Computed values

We ran r2SCAN+rVV10 on the reaction SiCl2(g) + Cl* → SiCl3* (insertion in a surface bond) at a surface Si atom on Cl-terminated Si(001)-(2×1) with one subsurface Ge atom directly below the reaction site (2.36 nm² surface cell) and found that its zero-point correction to the activation barrier (from the adsorbed state) is 0.00 eV, its zero-point correction to the transition-state energy (relative to the separated reactants) is 0.02 eV, its zero-point correction to the adsorption energy before reaction is 0.01 eV and its zero-point correction to the reaction energy (from the separated reactants to the product) is 0.07 eV.
We ran r2SCAN+rVV10 on W6/Al(111) (lowest-energy structure found, unreacted with the surface) (remark: this method missed its lab check; rests on an intact structure that is metastable against reacting with the surface) and found that its binding energy per atom against isolated adatoms (positive if bound) is 2.26 eV, its energy to detach one atom as an isolated adatom is 2.99 eV, its energy per atom relative to the bulk metal is 2.44 eV, its binding energy per atom against free atoms (positive if bound) is 5.92 eV and its energy to split into adsorbed clusters of 3 and 3 atoms is 2.67 eV.
We ran B3LYP-D4/C-PCM with no outer waters on aqueous [Al(C2H4NO2)2(H2O)2]⁺ (octahedral, singlet, ligand bound by 2 amine N and 2 carboxyl O; ligand, in any protonation state: glycinate) and found that its bond length from Al to the ligand's carboxyl O is 1.850 Å, its bond length from Al to the ligand's amine N is 2.028 Å and its bond length from Al to water is 1.957 Å.
When the reaction CH3CHNCH3* → CH3CNCH3* + H* on Al/Ni-terminated NiAl(110) is calculated with harmonic transition-state theory on r2SCAN+rVV10//rev-vdW-DF2 (remark: the same calculation in rev-vdW-DF2 missed its lab check on barriers), the log10 of the forward rate constant in s⁻¹ (200 °C) is 9.3, the log10 of the forward rate constant in s⁻¹ (300 °C) is 9.6, the log10 of the forward rate constant in s⁻¹ (400 °C) is 9.8, the log10 of the backward rate constant in s⁻¹ (300 °C, per site at unit coverages) is 6.7 and the log10 of the reaction probability per collision from the gas (300 °C) is 0.0.
When the gas-phase reaction Ir(thd)3 → Ir(thd)2 + thd (thd: 2,2,6,6-tetramethyl-3,5-heptanedionato) is calculated with r2SCAN-D4//PBE0-D3(BJ) (remark: not checked against measurements), the bond dissociation enthalpy at 298 K is 334.9 kJ/mol.
We ran HSE06 ΔSCF on r2SCAN+rVV10 geometries on an O atom (bonded to C and Hf; accepting an H bond from O) of intact adsorbed Hf(OMe)4 on hydroxylated monoclinic HfO2(-111), with 2.3 terminal OH and 2.3 bridging OH per nm² (coverage 0.76 per nm²) (remark: its lab check passed, but had no case like this; a bond of the surface opens) and found that its core-level O 1s binding energy (from the vacuum level of the adsorbate-free surface, calibrated to one measured line) is 535.98 eV and its core-level O 1s binding-energy shift (relative to the substrate's own line) is 0.78 eV.
When an O atom (bonded to 2 Ga and 1 Zn; 3.04 Å from the defect) at an O vacancy holding one H (charge -1; as H on metal; the missing O was bonded to 3 Ga; nearest metals In at 1.6 Å, Zn at 1.7 Å, In at 2.6 Å, Ga at 2.7 Å and Zn at 3.9 Å) in amorphous In-Ga-Zn-O (In:Ga:Zn = 1:2:1) is calculated with DFT-r2SCAN (remark: not checked against measurements; a learned potential made the glass; metals trap two of the electrons, and in HSE06 such forms are almost never as stable as charge +1; without the cell's charged background, about 0.2 eV higher per unit of positive charge; with the core hole its sign may differ), the initial-state O 1s binding-energy shift (relative to its element's mean in the defect-free film) is 0.19 eV and the initial-state O 1s binding-energy shift (relative to the same atom without the defect) is 0.35 eV.
We ran r2SCAN on HSE06 geometries on Al on Si's site next to Pt on Si's site in diamond cubic Si [Fd-3m] (charge 0, spin 1/2, about C1 symmetry, nucleus: Si with 4 Si at 2.35 to 2.36 Å, 3.77 Å from the atom with the most spin) (remark: the isotropic part lacks core polarization) and found that its isotropic ²⁹Si hyperfine coupling a is -23.2 MHz and its axial ²⁹Si hyperfine coupling b (A∥ = a + 2b) is -4.27 MHz.
When the reaction 14 Al(CH3)2Cl(g) + TiF4(g) → Al3Ti(s) + 7 Al(CH3)Cl2(g) + 4 AlF(g) + 21 CH3(g) is calculated with RPBE//rev-vdW-DF2 (remark: this method missed its lab check, putting depositions too far uphill), the electronic reaction energy is 40.70 eV, the reaction free energy with each gas at 1 bar (200 °C) is 28.17 eV, the reaction free energy with each gas at 1 bar (300 °C) is 25.98 eV and the reaction free energy with each gas at 1 bar (400 °C) is 23.80 eV.
We ran CCSD(T)//PBE0-D3(BJ) on the gas-phase reaction SeH2 + NH3 → SeH(NH2) + H2 (remark: not checked against measurements; the barrier from the reactants' complex may be much higher) and found that its activation enthalpy at 298 K (one step, from separated reactants) is 312.6 kJ/mol.
When butanethiol adsorbed on dehydrated amorphous SiO2 with 1.4 free OH groups per nm² and strained, exposed Si atoms (1.45 nm² supercell) is calculated with transition-state theory on HSE06-D3(BJ)//r2SCAN+rVV10 (remark: not checked against measurements; one patch of a glass that a learned potential made; the slab has a lower form), the Arrhenius activation energy of molecular desorption (250 °C) is 1.15 eV, the log10 of the rate constant of molecular desorption in s⁻¹ (150 °C) is 4.5, the log10 of the rate constant of molecular desorption in s⁻¹ (250 °C) is 7.2, the log10 of the rate constant of molecular desorption in s⁻¹ (350 °C) is 8.9 and the log10 of the rate constant of molecular desorption in s⁻¹ (450 °C) is 10.2.
We ran HSE06 on r2SCAN geometries on 4H-SiC (P63mc) with Ga on 2.08% of the Si sites (1.0×10²¹ cm⁻³) (periodic array of neutral dopants, site beside 4 C (hexagonal), at the undoped r2SCAN lattice, site symmetry 3m, no spin-orbit coupling) (remark: this method missed its lab check; another form is close in energy, and other methods may prefer it) and found that its calculated change in the band gap on doping (between the host-like band edges) is -0.068 eV.